Simulation summary

## LiAlI4 (I-4)
N12 results
remark: doubtful: it relaxed to a cell whose proportions differ from the given one's by over 8%
stiffness matrix element C13: 1.66 GPa
stiffness matrix element C33: 4.77 GPa
stiffness matrix element C44: 2.16 GPa
VRH Poisson's ratio: 0.128
polycrystalline longitudinal elastic wave velocity v_l: 1.104 km/s
v_t (polycrystal): 0.721 km/s